Computed values

DFT (r2SCAN) run on intermetallic TiW₂Au (P4₂/mmc), (100)-oriented surface finished: γ_surf = 2.69 J m⁻²
DFT (r2SCAN) run on magnesium manganese oxide (MgMnO₃) (C2/m), (110)-oriented surface finished: γ_surf = 1.65 J m⁻²
r2SCAN+rVV10 run on rubidium indium telluride (RbIn₂Te₄) (P1̄) finished: surface energy weighted by Wulff facet area fractions = 0.20 J m⁻², area fraction of the dominant facet family in the Wulff shape = 26 %, ECS flatness = 1.21, crystal elongation from the Wulff construction = 2.06, equilibrium morphology sphericity = 0.84, formation energy E_f of 5 nm NPs = -0.511 eV/atom
DFT (r2SCAN) run on lithium tantalum oxide (Li₇TaO₆) (R3) finished: self-trapped electron level depth = 2.08 eV, E_ST (electron) = 0.88 eV
DFT (r2SCAN) run on lead-tin yellow type I (Pb₂SnO₄) (P4₂/mbc) finished: electronic contribution to the dielectric constant from r2SCAN = 4.84
DFT (r2SCAN) run on Al3RuO6 (R3) finished: B_0 = 249 GPa
DFT (r2SCAN) run on thallium titanium oxide (Tl₂TiO₃) (Pnma) finished: crystal density = 7.22 g/cm3, energy above the convex hull of competing phases = -48 meV atom⁻¹, cohesion energy = 4.96 eV/atom
r2SCAN+rVV10 run on SrBi2O4 (P21/m) finished: crystal density = 7.52 g/cm3, energy above the convex hull of competing phases = 82 meV atom⁻¹, cohesion energy = 4.46 eV/atom [experimental value: SrBi2O4 (C2/m): density = 7.392 g/cm³ (from XRD lattice parameters)]
band alignment in G0W0 (on r2SCAN's bands) run on KBa₂AsO (Pnma), (121)-oriented surface (remark: about 0.3 eV less on a face of like energy) finished: IP (G0W0) = 2.73 eV, G0W0 electron affinity = 0.89 eV
hybrid DFT (HSE06) run on indium hafnium bromide (In₂HfBr₆) (Fm3̄m) finished: calculated direct gap E_g^dir = 4.06 eV
DFT (r2SCAN) run on BaSrGeSi₃ (Pnma), anion: Ge finished: ΔE_rxn for hydrolytic decomposition yielding GeH₄ = -1.97 eV per H₂O
HSE06+TS (on r2SCAN+rVV10's structures) run on Ca₈(HTe)(OH)₁₅ (Cm), scheme: MBD-FI, parts: layers finished: E_exf (HSE06+TS) = 30.6 meV/Å^2
DFT (r2SCAN) run on silver cadmium aluminum oxide (AgCd₂AlO₄) (I4̄2m), (101)-oriented surface finished: γ_surf = 0.98 J m⁻²
DFT (r2SCAN) run on calcium terbium germanide (Ca₅Tb₄Ge₁₀) (Cmmm), (010)-oriented surface finished: γ_surf = 0.53 J m⁻²
DFT (r2SCAN) run on scandium zirconium nitride (Sc₅Zr₂N₉) (P4/mmm) finished: modulus of elasticity in shear = 93 GPa, Young's modulus (Y) = 238 GPa
DFT (r2SCAN) run on Tl3TeO3F3 (Cm) finished: net spin moment = 0.00 Bohr magnetons per atom
DFT (r2SCAN) run on Zr2TaRe3 (R-3m), (21-31) surface finished: γ_surf = 3.02 J m⁻²
derived from HSE06, and from the study of doping limits (r2SCAN+rVV10, against HSE06's band edges) run on Na2GeSe3 (P21/c) finished: energy span from the hole-doping limit to the electron-doping limit = 1.52 eV
DFT (r2SCAN) run on rubidium hafnium nitride (RbHf₅N₆) (P3̄m1) finished: modulus of elasticity in shear = 108 GPa, Young's modulus (Y) = 271 GPa
DFT (r2SCAN) run on Sr₂₁B₆N₂₀ (Pm) finished: net spin moment = 0.00 Bohr magnetons per atom
r2SCAN+rVV10 run on indium aluminum nitride (InAlN₂) (I4̄2d) finished: B_0 = 176 GPa
r2SCAN+rVV10 run on barium bismuth telluride (Ba₉Bi₂Te₆) (Cmcm) finished: formation energy from the elements = -1.79 eV/atom
DFT (r2SCAN) run on Ti2Si3S (Cmcm) finished: modulus of elasticity in shear = 105 GPa, Young's modulus (Y) = 251 GPa
DFT (r2SCAN) run on intermetallic ThNi₂Ir₃ (P6/mmm), (0001)-oriented surface, no spin finished: γ_surf = 2.57 J m⁻²